Calculated properties

Crystal  Case  Theory  Remark  Result
Si0.5Ge0.5(100) with OH on the Si end and H on the Ge end of each dimer, placed on alternate sides of the row  inhibitor layer of (dimethylamino)trimethylsilane (bound by SiMe3(NMe2) + H* → SiC3H9* + C2H7N), 1.22 nm² cell  r2SCAN+rVV10  this method missed its lab check on layers' densities and losses  saturation packing density, limited by available sites or by a loss of over 0.5 eV in energy gain relative to the first molecule 3.3 molecules per nm²
bare Mo(110)  reaction [C8H17O3P]H* + MoCl5 → [C8H17O3P]MoCl4* + HCl at a full inhibitor layer of octylphosphonic acid (bound by OctPO3H2 → PC8H18O3* + ½ H2; 5.9 per nm²), 1.54 nm² cell, gas at 10 Pa  transition-state theory on r2SCAN+rVV10  not checked against measurements; from a constrained structure, not a true saddle; the adsorbed precursor is ionized, so this holds only at about one per cell; with estimated vibrations  Arrhenius activation energy referenced to the adsorbed state at 400 °C 7.76 eV; log10 of the prefactor of the reaction from the adsorbed state in s⁻¹ at 400 °C 12.0; log k (base 10, k in s⁻¹) for the surface reaction from the adsorbed state at 400 °C -46.1
bare Ru(0001)  reaction TiBr4 → TiBr4* (between the inhibitors) at a full inhibitor layer of butanethiol (bound by BuSH → C4H9S* + ½ H2; 5.7 per nm²), less one molecule per cell,, 1.57 nm² cell  optB88-vdW//r2SCAN+rVV10  not checked against measurements; the inhibitors move aside, over an unknown barrier  ΔE_rxn (separated reactants → adsorbed products) -1.43 eV
bare TiN(100)  MoCl5 adsorbed on a full inhibitor layer of isopropanol (bound by iPrOH → C3H7O* + ½ H2; 5.0 per nm²), less one molecule per cell,, 1.78 nm² cell, gas at 10 Pa  transition-state theory on r2SCAN+rVV10  not checked against measurements; with estimated vibrations  log10 θeq of the intact molecule at 400 °C, neglecting reactions 0.0
a-Al2O3 with a surface OH coverage of 7.2 per nm²  reaction O-[C6H12BO2]* + MoO2Cl2 → O-MoO2Cl* + [C6H12BO2]Cl at a full inhibitor layer of pinacolborane (bound by HBpin + H* → BC6H12O2* + H2; 2.7 per nm²), 1.11 nm² cell  optB88-vdW//r2SCAN+rVV10  not checked against measurements; one patch of a glass that a learned potential made; the slab has a lower form  ΔE_rxn (separated reactants → adsorbed products) -0.18 eV; reaction energy from the separated reactants to the separated products 0.65 eV
a-SiO2 with a surface OH coverage of 4.1 per nm²  reaction O-H* + GaMe3 → O-GaMe2* + CH4 (GaMe3 = trimethylgallium) at a full inhibitor layer of (dimethylamino)trimethylsilane (bound by SiMe3(NMe2) + H* → SiC3H9* + C2H7N; 2.8 per nm²), 1.45 nm² cell, gas at 10 Pa  transition-state theory on rev-vdW-DF2//r2SCAN+rVV10  not checked against measurements; one patch of a glass that a learned potential made; the slab has a lower form; with estimated vibrations  Arrhenius activation energy referenced to the adsorbed state at 250 °C 1.53 eV; log k (base 10, k in s⁻¹) for the surface reaction from the adsorbed state at 250 °C -5.8; base-10 logarithm of the reverse rate coefficient in s⁻¹ at 250 °C -5.7; log10 of the reactive sticking coefficient at 250 °C -19.1
bare W(110)  tetrakis(dimethylamido)hafnium adsorbed on a full inhibitor layer of phenol (bound by phenol → C6H5O* + ½ H2; 2.7 per nm²), 1.48 nm² cell, gas at 10 Pa  transition-state theory on rev-vdW-DF2//r2SCAN+rVV10  not checked against measurements; with estimated vibrations  log10 θeq of the intact molecule at 250 °C, neglecting reactions -7.9
HfO2 (amorphous, bare surface)  reaction Hf(OtBu)4 → Hf(OtBu)3* + OtBu* (Hf(OtBu)4 = tetrakis(tert-butoxo)hafnium), 1.19 nm² cell, gas at 10 Pa  transition-state theory on rev-vdW-DF2//r2SCAN+rVV10  this method missed its lab check on sticking probabilities; crowded by its periodic images; one patch of a glass that a learned potential made  Arrhenius activation energy referenced to the adsorbed state at 250 °C 0.45 eV; log k (base 10, k in s⁻¹) for the surface reaction from the adsorbed state at 250 °C 8.2; base-10 logarithm of the reverse rate coefficient in s⁻¹ at 250 °C 6.8; log₁₀ of the forward reaction rate per surface site (s⁻¹) at 250 °C, back reaction ignored 4.0
bare Cu(110) slab  reaction MoCl5 → MoCl4* + Cl* at a full inhibitor layer of (dimethylamino)trimethylsilane (bound by SiMe3(NMe2) → SiC5H14N* + ½ H2; 1.9 per nm²), 1.08 nm² cell  rev-vdW-DF2//r2SCAN+rVV10  not checked against measurements; the inhibitors move aside, over an unknown barrier  ΔE_rxn (separated reactants → adsorbed products) -2.94 eV
bare Rh(111)  (dimethylamino)trimethylsilane adsorbed, 0.99 nm² cell  rev-vdW-DF2//r2SCAN+rVV10  this method missed its lab check on desorption; its electronic state is in doubt; r2SCAN+rVV10's magnetism here may be an artefact  E_ads of the molecule (negative = bound) -1.17 eV
β-Si3N4(0001) with 6.0 OH and 6.0 NH per nm², carrying the product of Mo(cht)(CO)3 → Mo(cht)(CO)2* + CO  H2 adsorbed, 1.50 nm² cell  transition-state theory on ωB97M-V//r2SCAN+rVV10  not checked against measurements; the precursor's own reaction is doubtful; the slab has a lower form  log10 of the molecular desorption rate constant in s⁻¹ at 150 °C 12.7; log10 of the molecular desorption rate constant in s⁻¹ at 250 °C 12.7; log10 of the molecular desorption rate constant in s⁻¹ at 350 °C 12.7; log10 of the molecular desorption rate constant in s⁻¹ at 450 °C 12.7
dimerized Si(100)-(2×1) surface saturated with one H atom per dimer atom  tetraisopropoxohafnium adsorbed, 2.36 nm² cell, gas at 10 Pa  transition-state theory on r2SCAN+rVV10  not checked against measurements  log10 θeq of the intact molecule at 250 °C, neglecting reactions -9.1
AlN(0001), with NH2 on three in four of the top Al atoms and NH3 on the rest, carrying the product of Mo(PhEt)2 → Mo(PhEt)* + PhEt  reaction Mo(PhEt)* + H2 → Mo(H2)* + PhEt (with the co-reactant's H-H bond parted), 1.00 nm² cell, gas at 10 Pa  transition-state theory on HSE06-D3(BJ)//r2SCAN+rVV10  not checked against measurements; a lower path may exist; from a constrained structure, not a true saddle; its electronic state is in doubt; the polar slab has an unscreened field; the precursor's own reaction is doubtful; with estimated vibrations  log10 of the net rate per site in s⁻¹ at 150 °C, ignoring competing reactions -8.5; log10 of the net rate per site in s⁻¹ at 250 °C, ignoring competing reactions -5.0; log10 of the net rate per site in s⁻¹ at 350 °C, ignoring competing reactions -2.7; log10 of the net rate per site in s⁻¹ at 450 °C, ignoring competing reactions -1.1
bare cubic-phase TaN(100) with a distortion  reaction HfCl4 → HfCl3* + Cl* at a full inhibitor layer of bis(dimethylamino)dimethylsilane (bound by SiMe2(NMe2)2 → SiC4H12N* + C2H6N*; 1.3 per nm²), 1.54 nm² cell, gas at 10 Pa  transition-state theory on r2SCAN+rVV10  not checked against measurements; its electronic state is in doubt; the ideal slab's distortion is peculiar to this cell; the product can fall back, so it assumes a further step that takes 1 s; with estimated vibrations  log10 of the net rate per site in s⁻¹ at 150 °C, ignoring competing reactions -5.4; log10 of the net rate per site in s⁻¹ at 250 °C, ignoring competing reactions -4.4; log10 of the net rate per site in s⁻¹ at 350 °C, ignoring competing reactions -4.1